NbCoRu [Imma]; r2SCAN meta-GGA; formation enthalpy -0.09 eV/atom
ZnPrAsO [P4/nmm]; r2SCAN+rVV10; formation enthalpy -2.02 eV/atom